Simulation summary

| formula | symmetry | case | method | remark | result |
|---|---|---|---|---|---|
| rutile TiO2 with 1 Mg for Ti and 2 F for O in 16 formula units | - | lowest arrangement found, stress-free, space group C2/m, the ideal rutile cell's axes a ≤ b, single domain at 0 K and fixed strain | DFT-LDA | the same calculation in r2SCAN+rVV10 missed its lab check; functionals disagree on whether it's polar; the soft mode is very sensitive to the pseudopotentials; undoped rutile TiO2 comes out much too soft | dielectric constant along b between fields of ±1 MV/cm 122; b-axis polarisation at 1 MV/cm relative to zero field 10.72 μC/cm²; ESD at 1 MV/cm along b 5.03 J/cm³ |
| aqueous equilibrium C10H13N2O8³⁻ ⇌ C10H12N2O8⁴⁻ + H⁺ | - | ligand, in any protonation state: ethylenediaminetetraacetate | ωB97M-V/SMD//B3LYP-D4 with no outer waters and a literature proton hydration energy | this method missed its lab check; the method's mean absolute error on like measurements is 3.0 log units | acidity constant pK_a at 25 °C 15.1; ΔG°_rxn(25 °C) 86.4 kJ mol⁻¹ |
| Ag | Fm$\bar{3}$m, #225 | (111) cleavage through a layer of substitutional Ge on Ag sites, Γ_Ge = 3.42 nm⁻² (1 per 4 primitive 2D cells), cell charge q = 0, cleaved between atomic planes spaced by 2.37 Å | r2SCAN+rVV10 on r2SCAN geometries | not checked against measurements | W$_{sep}$(with Ge) − W$_{sep}$(pure) per Ge atom for rigid cleavage -0.39 eV; critical stress σ$_{c}$ for rigid cleavage, estimated at the r²SCAN peak-stress opening 12.7 GPa; relative change in peak traction compared with the pure crystal, estimated at the r2SCAN peak opening -8.9 % |
| dual cation-doped m-ZrO$_{2}$ (P21/c) with Y on 6.25% and Ge on 3.12% of cation sites and charge-compensating vacancies on 1.56% of O sites | - | zero stress, one Zr$_{29}$Y$_{2}$GeO$_{63}$ special quasirandom structure (SQS) | HSE06 hybrid DFT | not checked against measurements | pseudocubic short-axis length 5.177 Å; intermediate pseudocubic lattice constant 5.203 Å; long-axis lattice parameter of the pseudocubic cell 5.340 Å |
| CO⁺ formation by elimination of neutral PtCl from gas-phase PtCl(CO)⁺ | - | - | ωB97M-V//ωB97X-D3(BJ) | not checked against measurements | 0 K dissociation energy 6.75 eV |
| amorphous In-Ga oxide (In:Ga = 2:1) | - | In atom (bonded to 5 O at 2.08 to 2.27 Å), defect-free, quenched sample 1 | r2SCAN with semicore states | such values missed their lab check, which had only other elements; a learned potential made the glass | ¹¹⁵In quadrupolar coupling constant C_Q 216 MHz |
| gas-phase ion-pair formation e⁻ + BH(NMe3) → BH⁻ + NMe3⁺ + e⁻ | - | - | CCSD(T)//ωB97X-D3(BJ) | not checked against measurements; a ground state's spin is unsure | reaction threshold energy from thermochemistry at 0 K 8.77 eV |
| the reaction CH3C(CH)(CH2)NH2* → CH3C(C)(CH2)NH2* + H* on Mo/N-terminated β-Mo2N(001) | - | - | harmonic transition-state theory on optB88-vdW//rev-vdW-DF2 | the same calculation in rev-vdW-DF2 missed its lab check on barriers | log10 of the forward rate constant in s⁻¹ at 200 °C 10.1; log10 of the forward rate constant in s⁻¹ at 300 °C 10.7; log10 of the forward rate constant in s⁻¹ at 400 °C 11.0; log₁₀(k_−1/s⁻¹), reverse step, per site with θ = 1 for each reacting adsorbate, T = 300 °C 7.9 |
| Σ9 (114)[1-10] symmetric tilt grain boundary in bcc W | - | extension normal to the interface at 0 K, in-plane cell vectors frozen, 34-site bicrystal, minimum width 4.5 Å, interfaces 13 Å apart, 450 eV kinetic energy cutoff, strain relative to the solute-free bicrystal length, tensile stress positive | DFT (PBEsol) | - | normal stress under 0% tensile strain 0.2 GPa; normal stress under 3% tensile strain 12.0 GPa; normal stress under 6% tensile strain 21.7 GPa; normal stress under 9% tensile strain 29.3 GPa; normal stress under 12% tensile strain 34.3 GPa; normal stress under 13.5% tensile strain 35.6 GPa |
| polar orthorhombic (Pca21) ZrO2 | - | (001) film at -1% biaxial strain, single domain, axis 1 the long one and 3 along the polarization as counted from fluorite | DFT-LDA | not checked against measurements | elastic stiffness coefficient c44 (Voigt notation) 88 GPa; elastic stiffness coefficient c55 (Voigt notation) 99 GPa; elastic stiffness coefficient c66 (Voigt notation) 140 GPa |
| gas-phase dissociative ionization e⁻ + Cu(CNMe) → Cu + CNMe⁺ + 2 e⁻ | - | CNMe: methyl isocyanide | B2GP-PLYP-D3(BJ)//ωB97X-D3(BJ) | not checked against measurements | reaction threshold energy from thermochemistry at 0 K 12.05 eV |
| *Ni(CO) → *Ni + *CO on Ni(111) | - | - | optB88-vdW//rev-vdW-DF2 | this method puts whole depositions too far uphill | reaction energy relative to isolated adsorbed species, without coadsorbate interactions -0.06 eV |
| the reaction CH3C(C)NC* → CH3CC* + CN* on Al/Co-terminated CoAl(110) | - | - | harmonic transition-state theory on RPBE//rev-vdW-DF2 | - | log₁₀(k_−1/s⁻¹), reverse step, per site with θ = 1 for each reacting adsorbate, T = 300 °C 3.7 |
| anatase TiO2 | I41/amd | interstitial Na | HSE06 hybrid DFT | - | minimum Na–O interatomic distance in charge state +1 2.07 Å |
| NH$_{2}$* dissociation to NH* + H* at the (0001) surface of ruthenium | - | - | rev-vdW-DF2 | not checked against measurements | reaction energy relative to isolated adsorbed species, without coadsorbate interactions -0.68 eV |
| the gas-phase abstraction Rh(cod)Cp + H → Rh(cyclo[CH2CH2CHCHCH2CHCHCH])Cp + H2 | - | cod: 1,5-cyclooctadiene | ωB97X-D3(BJ) | - | reaction entropy ΔS$_{r}$ (298 K, 1 bar) 26.9 J/(mol K); zero-point energy correction to the reaction enthalpy -11.1 kJ mol⁻¹ |